At the r2SCAN+rVV10 level, Ba4Ti3SnO12 (R3m) shows a mass density of 6.35 g cm⁻³, a decomposition energy (negative if stable) of 0 meV atom⁻¹ and a cohesive energy of the solid of 6.32 eV per atom.

At the r2SCAN meta-GGA level, orthorhombic Cs2PtP2 (Pmma) shows a mass density of 4.87 g cm⁻³, a decomposition energy (negative if stable) of 46 meV atom⁻¹ and a cohesive energy of the solid of 3.40 eV per atom.

According to r2SCAN+rVV10, orthorhombic K2PtTe (Cmcm) has a mass density of 5.61 g cm⁻³, a decomposition energy (negative if stable) of 170 meV atom⁻¹ and a cohesive energy of the solid of 3.35 eV per atom.

According to r2SCAN meta-GGA, GaAsH2Br2 (C2221) has a mass density of 3.30 g cm⁻³, a decomposition energy (negative if stable) of 16 meV atom⁻¹ and a cohesive energy of the solid of 2.63 eV per atom.

At the r2SCAN meta-GGA level, cubic LiCa4B3N6 (Im-3m) shows a mass density of 2.65 g cm⁻³, a decomposition energy (negative if stable) of -41 meV atom⁻¹ and a cohesive energy of the solid of 5.43 eV per atom. In experiments on it, the density is 2.615 g/cm³ (cubic, X-ray density).

According to r2SCAN meta-GGA, cubic Li2MgF4 (Fd-3m) has a mass density of 2.71 g cm⁻³, a decomposition energy (negative if stable) of 80 meV atom⁻¹ and a cohesive energy of the solid of 4.57 eV per atom.

At the r2SCAN+D4 level, orthorhombic BC6N (P2221) shows a mass density of 3.51 g cm⁻³ and a decomposition energy (negative if stable) of 321 meV atom⁻¹.

According to r2SCAN+rVV10, orthorhombic RbKPdTe2 (Imm2) has a mass density of 4.84 g cm⁻³, a decomposition energy (negative if stable) of 4 meV atom⁻¹ and a cohesive energy of the solid of 3.17 eV per atom.

At the GGA-PBEsol level, LaRePdH9 (P-6m2) shows a mass density of 7.78 g cm⁻³ and a density of states at the Fermi level of 0.30 per eV per atom.

At the r2SCAN meta-GGA level, tetragonal PtBe2 (I4/mmm) shows a mass density of 10.31 g cm⁻³, a decomposition energy (negative if stable) of 325 meV atom⁻¹, a cohesive energy of the solid of 4.76 eV per atom and a density of states at the Fermi level of 0.21 per eV per atom.

According to r2SCAN meta-GGA, hexagonal ScNbN2 (P63/mmc) has a mass density of 6.38 g cm⁻³, a decomposition energy (negative if stable) of -107 meV atom⁻¹ and a cohesive energy of the solid of 6.88 eV per atom.

According to r2SCAN meta-GGA, LuPaO4 (I41/amd) has a mass density of 10.37 g cm⁻³, a decomposition energy (negative if stable) of -126 meV atom⁻¹ and a cohesive energy of the solid of 7.66 eV per atom.

At the r2SCAN+rVV10 level, orthorhombic LuGe2Si (Cmcm) shows a mass density of 7.69 g cm⁻³, a cohesive energy of the solid of 4.79 eV per atom and a density of states at the Fermi level of 0.279 per eV per atom.

At the r2SCAN+rVV10 level, trigonal Ge2BrF3 (P-3m1) shows a mass density of 4.23 g cm⁻³ and a cohesive energy of the solid of 3.81 eV per atom.

According to r2SCAN meta-GGA, MoSiP (C2/m) has a mass density of 5.71 g cm⁻³, a decomposition energy (negative if stable) of 148 meV atom⁻¹, a cohesive energy of the solid of 4.92 eV per atom and a density of states at the Fermi level of 0.12 per eV per atom.

At the r2SCAN meta-GGA level, tetragonal Ca2GeN2 (P42/mbc) shows a mass density of 3.85 g cm⁻³, a decomposition energy (negative if stable) of -41 meV atom⁻¹, a cohesive energy of the solid of 4.49 eV per atom and a density of states at the Fermi level of 0.06 per eV per atom.

At the GGA-PBEsol level, rhombohedral Li2Cu2H (R-3m) shows a mass density of 4.73 g cm⁻³ and a density of states at the Fermi level of 0.19 per eV per atom.

At the rev-vdW-DF2 level, monoclinic GeOF2 (C2/c) shows a mass density of 4.85 g cm⁻³.

According to optB86b-vdW, BaAuSb (P63/mmc) has a mass density of 8.25 g cm⁻³, a decomposition energy (negative if stable) of -115 meV atom⁻¹ and a density of states at the Fermi level of 0.04 per eV per atom.

According to r2SCAN+rVV10, triclinic KAu(IO3)4 (P1) has a mass density of 5.52 g cm⁻³, a decomposition energy (negative if stable) of -7 meV atom⁻¹ and a cohesive energy of the solid of 3.00 eV per atom.

At the r2SCAN+rVV10 level, monoclinic TlBi(IO3)4 (Cc) shows a mass density of 6.39 g cm⁻³, a decomposition energy (negative if stable) of 13 meV atom⁻¹ and a cohesive energy of the solid of 3.08 eV per atom.

According to r2SCAN meta-GGA, trigonal Sc3Be8Si2P6 (P-3m1) has a mass density of 2.60 g cm⁻³, a decomposition energy (negative if stable) of 106 meV atom⁻¹, a cohesive energy of the solid of 4.37 eV per atom and a density of states at the Fermi level of 0.15 per eV per atom.

At the r2SCAN meta-GGA level, tetragonal CaSmAlO4 (I4mm) shows a mass density of 5.81 g cm⁻³ and a decomposition energy (negative if stable) of 7 meV atom⁻¹.

At the r2SCAN+D4 level, monoclinic HgSb2S4 (C2/m) shows a mass density of 4.76 g cm⁻³ and a decomposition energy (negative if stable) of 39 meV atom⁻¹.